Computed values

PBE gives InGaO3 in C2/m (remark: doubtful) a hole conductivity effective mass (directional harmonic mean) of 0.667 m0.
PBE gives ZnSiO3 (zinc metasilicate) in Ibam (+2.4% strain along [001], no Poisson relaxation) a hole conductivity effective mass (directional harmonic mean) of 1.671 m0 and a longitudinal stress in uniaxial tension (+) or compression (−) of 6.720 GPa.
PBE+D3(BJ)-ATM gives InGaAl2N4 in P-6m2 (at a pressure of 2 GPa) a hole conductivity effective mass (directional harmonic mean) of 0.603 m0.
PBE predicts that KCr3O8 in C2/m (+2% strain along [001], no Poisson relaxation) (remark: doubtful) has a hole conductivity effective mass (directional harmonic mean) of 2.601 m0.